Q: What does DD-RSH-CAM give for cobalt incorporated on the indium sublattice (Co_In) in wurtzite InN [P63mc, No. 186]?
A: The distance from the Co atom to its nearest neighbour, N (charge 0) is 1.99 Å and the displacement of the Co atom from the lattice site (charge 0) is 0.01 Å.

Q: What does DD-RSH-CAM give for cobalt incorporated on the indium sublattice (Co_In) in ordered In0.125Al0.875N [Cm, No. 8] (ordered alloy)?
A: The distance from the Co atom to its nearest neighbour, N (charge +3) is 1.95 Å, the displacement of the Co atom from the lattice site (charge +3) is 0.03 Å, the distance from the Co atom to its nearest neighbour, N (charge +1) is 1.88 Å, the displacement of the Co atom from the lattice site (charge +1) is 0.02 Å, the distance from the Co atom to its nearest neighbour, N (charge 0) is 1.93 Å and the displacement of the Co atom from the lattice site (charge 0) is 0.03 Å.

Q: What does DD-RSH-CAM give for the cobalt interstitial (Co_i) in ordered Ga0.125Al0.875N [Cm, No. 8] (ordered alloy)?
A: The distance from the Co atom to its nearest neighbour, N (charge +2) is 2.03 Å, the distance from the Co atom to its nearest neighbour, N (charge +1) is 2.10 Å and the distance from the Co atom to its nearest neighbour, N (charge -2) is 1.92 Å.

Task: estimate the DD-RSH-CAM result for Co on B's site in BN [F-43m].
Answer: distance from the Co atom to its nearest neighbour, N (charge -1) 1.82 Å and displacement of the Co atom from the lattice site (charge -1) 0.00 Å